First-principles data

Within HSE06+D3, Ga2O2ClBr in Pmm2 is found to have a crystal density of 4.609 g cm⁻³, an average nearest-neighbor distance ⟨d_NN⟩ of 2.092 Å, a cell parameter a of 3.318 Å, a b-axis lattice constant of 3.714 Å, a unit-cell parameter c of 8.384 Å and a d_avg (Ga site to first-shell neighbours) of 2.080 Å.

Within r²SCAN, CaHfN2 in I41/amd is found to have a crystal density of 7.948 g cm⁻³, an average nearest-neighbor distance ⟨d_NN⟩ of 2.220 Å, a cell parameter a of 4.655 Å, a unit-cell parameter c of 9.511 Å and a mean distance d_avg of the 6 nearest atoms from the Hf site of 2.284 Å.

Within r²SCAN, TiIrRhIn in I-4m2 is found to have a crystal density of 12.20 g cm⁻³, an average nearest-neighbor distance ⟨d_NN⟩ of 2.741 Å, a cell parameter a of 4.219 Å, a unit-cell parameter c of 7.004 Å and a mean distance d_avg of the 12 nearest atoms from the In site of 2.822 Å.

Within r²SCAN, namansilite (NaMnSi2O6) (AFM stacking of FM (001) layers) is found to have a crystal density of 3.603 g cm⁻³ and an average nearest-neighbor distance ⟨d_NN⟩ of 1.716 Å. In experiments on NaMnSi2O6 (namansilite (pyroxene), C2/c), the density is 3.61 g/cm³.

KBiHf2O6 in R3 was studied in HSE, where its crystal density equals 8.344 g cm⁻³, its average nearest-neighbor distance ⟨d_NN⟩ equals 2.125 Å, its cell parameter a equals 5.780 Å, its unit-cell parameter c equals 14.47 Å and its mean distance d_avg of the 6 nearest atoms from the Hf site equals 2.089 Å.

Co5Mn3 in Pmm2 was studied in GGA-PBEsol, where its crystal density equals 9.502 g cm⁻³, its average nearest-neighbor distance ⟨d_NN⟩ equals 2.393 Å, its cell parameter a equals 2.413 Å, its b-axis lattice constant equals 7.853 Å, its unit-cell parameter c equals 4.237 Å and its mean distance d_avg of the 12 nearest atoms from the Mn site equals 2.418 Å.

Within r²SCAN, Ba4YSbS8 in Cmmm is found to have a crystal density of 4.184 g cm⁻³, an average nearest-neighbor distance ⟨d_NN⟩ of 2.681 Å, a cell parameter a of 7.120 Å, a b-axis lattice constant of 15.88 Å, a unit-cell parameter c of 7.134 Å and a d_avg (S site to first-shell neighbours) of 2.614 Å.

LuZrNO2 in Imma was studied in r²SCAN, where its crystal density equals 7.978 g cm⁻³, its average nearest-neighbor distance ⟨d_NN⟩ equals 2.137 Å, its cell parameter a equals 5.665 Å, its b-axis lattice constant equals 8.216 Å, its unit-cell parameter c equals 5.583 Å and its mean distance d_avg of the 6 nearest atoms from the Zr site equals 2.129 Å.

Ge3Si3N8 in C2 was studied in HSE, where its crystal density equals 4.764 g cm⁻³, its average nearest-neighbor distance ⟨d_NN⟩ equals 1.757 Å, its cell parameter a equals 9.333 Å, its b-axis lattice constant equals 6.615 Å, its unit-cell parameter c equals 6.555 Å and its angle β between the conventional lattice vectors a and c equals 134.5 degrees.

Within r²SCAN, Cu2Bi2O7 in C2/m is found to have a crystal density of 6.784 g cm⁻³, an average nearest-neighbor distance ⟨d_NN⟩ of 1.999 Å, a cell parameter a of 6.666 Å, a b-axis lattice constant of 9.061 Å, a unit-cell parameter c of 5.340 Å and an angle β between the conventional lattice vectors a and c of 94.31 degrees.

Within r²SCAN, Cd2Mg8Se3STe6 in Pm is found to have a crystal density of 3.961 g cm⁻³, an average nearest-neighbor distance ⟨d_NN⟩ of 2.655 Å, a cell parameter a of 7.645 Å, a b-axis lattice constant of 4.415 Å, a unit-cell parameter c of 18.24 Å and an angle β between the conventional lattice vectors a and c of 98.01 degrees.

Within GGA-PBEsol, Mg2Cd3S4Se in I-4m2 is found to have a crystal density of 4.007 g cm⁻³, an average nearest-neighbor distance ⟨d_NN⟩ of 2.501 Å, a cell parameter a of 4.119 Å, a unit-cell parameter c of 28.97 Å and a mean distance d_avg of the 4 nearest atoms from the Cd site of 2.527 Å.

PbHfO3 in R-3 was studied in r²SCAN, where its crystal density equals 8.408 g cm⁻³, its average nearest-neighbor distance ⟨d_NN⟩ equals 2.114 Å, its cell parameter a equals 5.487 Å, its unit-cell parameter c equals 19.71 Å and its mean distance d_avg of the 6 nearest atoms from the Hf site equals 2.077 Å.

Within r²SCAN, Ir4Rh4Zn4MgAl3 in P-42m is found to have a crystal density of 11.90 g cm⁻³, an average nearest-neighbor distance ⟨d_NN⟩ of 2.580 Å, a cell parameter a of 5.985 Å, a unit-cell parameter c of 6.026 Å and a mean distance d_avg of the 14 nearest atoms from the Mg site of 2.788 Å.

Within GGA-PBEsol, SmCuO3 in Pm-3m is found to have a crystal density of 8.119 g cm⁻³, an average nearest-neighbor distance ⟨d_NN⟩ of 2.041 Å, a cell parameter a of 3.770 Å and a mean distance d_avg of the 12 nearest atoms from the Sm site of 2.666 Å.

Mg4Sn4TeSSe6 in Cm was studied in GGA-PBEsol, where its crystal density equals 4.604 g cm⁻³, its average nearest-neighbor distance ⟨d_NN⟩ equals 2.658 Å, its cell parameter a equals 29.37 Å, its b-axis lattice constant equals 4.208 Å, its unit-cell parameter c equals 7.251 Å and its angle β between the conventional lattice vectors a and c equals 104.0 degrees.